Calculated properties

(110)-oriented TiSnS$_{2}$Se$_{2}$ surface [Imm2], 5.1 Å thick layer
functional: r²SCAN
remark: doubtful
WF: 5.10 eV

ordered Cd$_{0.5}$Zn$_{0.5}$S [Pmm2], neutral antisite zinc on the cadmium sublattice (Zn$_\text{Cd}$) (site 2 of 2), supercell size: 24 atoms, reference: pure elements
functional: PBEsol
energy of formation: -0.38 eV